DFT results

MACE-MPA-0 (machine-learned potential) predicts that a neutral P interstitial in Na3Ca3AlP4 (P63mc) (44-atom cell, from the pure elements) has a formation energy of 0.77 eV.
SCAN+rVV10 gives a (001)-oriented surface of NbPt2Pd6 (C2/m) (thickness t = 5.9 Å) a work function of 5.12 eV.
r²SCAN predicts that an Au atom occupying a Ni lattice site in 2H-BaNiO3 (P6_3/mmc) (substituted fraction x = 1/6) has a lattice constant a of 5.667 Å, a lattice constant c of 4.910 Å, a mean distance from the doped site to its 6 nearest neighbours of 2.010 Å and a change in volume per atom of 3.282 %.
LDA gives Ba2Y2AgAuTe6 (Amm2) (remark: doubtful: it includes the strain energy of another functional's geometry) an energy of mixing from BaYAgTe3 and BaYAuTe3 in the Cmcm structure of -0.257 meV/atom.
vdW-DF-cx gives a (101)-oriented surface of Pt5Zn (P4/mmm) (thickness t = 10.7 Å) (remark: doubtful) a density of states within about 0.2 eV of the Fermi level of 1.217 states/eV per atom.
LDA predicts that Zr5Ti3Cd4Au4 (Pm) has a density of states within about 0.4 eV of the Fermi level of 0.761 states/eV per atom.
r²SCAN gives WMoGeSi3 (P4mm) a lattice constant a of 3.236 Å and a lattice constant c of 7.915 Å.
LDA predicts that an As atom occupying a Te lattice site (site 3 of 8) in Cd7ZnTe8 (P3m1) (substituted fraction x = 1/24) (remark: doubtful: it includes the strain energy of another functional's geometry) has a substitution energy of 1.37 eV.
PBEsol predicts that a Co atom occupying a Fe lattice site in MnFeGe (Pmmn) (substituted fraction x = 1/8) has a substitution energy of 0.12 eV.
HSE06 gives YZr2Zn9 (R-3m) a calculated band gap of 0.00 eV.
PBEsol predicts that Zr3TiNi8 (Immm) has a formation energy of -0.38 eV per atom.
HSE06 gives Pt2CuGa (I4/mmm) a density of states within about 0.2 eV of the Fermi level of 0.197 states/eV per atom and a mean Fermi velocity of 12.28 10⁵ m/s.
PBEsol+DMFT gives a (10-10)-oriented surface of Zr3PtPd2Al3 (P-62m) (thickness t = 6.0 Å) a largest lasting moment of a d shell in the paramagnet of 0.024 μB, a largest instantaneous moment of a d shell of 0.770 μB and a mass enhancement of the quasiparticles of 1.004.
r2SCAN+D3(BJ) gives CsCl-type CsAu a calculated widest gap near the Fermi level of 1.307 eV and a calculated gap between filled and empty levels of 1.307 eV. Measurements on it find an optical gap of 2.6 eV (CsCl type, 298 K).
HSE06 gives InAl2B2As5 (R3m) (remark: doubtful: it includes the strain energy of another functional's geometry) a formation energy of -0.07 eV per atom.
r²SCAN gives a Bi atom occupying a Re lattice site (site 1 of 2) in MoReS2Te2 (P3m1) (substituted fraction x = 1/6) (remark: doubtful: it includes the strain energy of another functional's geometry) a substitution energy of 0.97 eV.
rVV10 predicts that a freestanding sheet of Ag2TcI6 (R-3) (1-layer-thick film) has a calculated band gap of 0.00 eV.
PBEsol predicts that a neutral Zn vacancy (next to 4 Hf and 4 Zn) in HfPdZn2 (F-43m) (32-atom cell, from the pure elements) has a formation energy of 0.70 eV.
r²SCAN predicts that Ta substituting for Sr in SrPd2Ge2 (I4/mmm) (1 in 5) has a density of states within about 0.4 eV of the Fermi level of 0.504 states/eV per atom.
r²SCAN predicts that CoPt6Sn (P4/mmm) has a lattice constant a of 3.950 Å and a lattice constant c of 7.914 Å.
HSE06 predicts that a Ca atom occupying a Sr lattice site (16-fold site) in Sr3Ag9Zn2 (Immm) (16.7% Ca doping) has a density of states within about 0.4 eV of the Fermi level of 0.326 states/eV per atom.
BEEF-vdW predicts that a (100)-oriented surface of Ni3Cu4 (C2/m) (thickness t = 12.3 Å) has a calculated band gap of 0.00 eV.
PBEsol gives the (110) surface of fergusonite LuNbO4 (C2/c) (14.0 Å film) an ionization energy of 5.58 eV.
r²SCAN predicts that MgZn3Se2TeS (Cm) has a bulk modulus of 59 GPa.
MACE-MPA-0 (machine-learned potential) gives Cu2SnBi (P-3m1) a bulk modulus of 64 GPa.
PBEsol+D3(BJ) gives a (010)-oriented surface of Sr2ZnPBi (P2_1/m) (thickness t = 8.9 Å) an electron affinity of 3.26 eV.
r2SCAN+rVV10 predicts that Si substituting for Zn in ZnWO4 (P2/c) (1 in 4) has a calculated widest gap near the Fermi level of 2.634 eV and a calculated gap between filled and empty levels of 0.309 eV.
LDA predicts that Ag3Al (C2/m) has a density of states within about 0.2 eV of the Fermi level of 0.270 states/eV per atom.
PET-MAD-S 1.6 (machine-learned potential) predicts that a (001)-oriented surface of filled beta-Mn-type Mo3Pd2N (thickness t = 8.5 Å) has a surface energy of 2.82 J/m².
r²SCAN predicts that a (001)-oriented surface of PbVO3Cl (Pnma) (thickness t = 10.7 Å) has an electron affinity of 5.45 eV.
r²SCAN gives a neutral Ga-on-Fe antisite (next to 4 Fe and 4 Ni) in Fe2NiGa inverse Heusler alloy (calculated in a cell of 32 atoms) a density of states within about 0.4 eV of the Fermi level of 0.529 states/eV per atom, a spin polarisation near the Fermi level of -27.93 %, a net spin moment of the cell of 38.03 μB and a largest spin moment on one atom of 2.805 μB.
HSE06 predicts that CoCrAs2 (Pmn2_1) has a calculated band gap of 0.00 eV.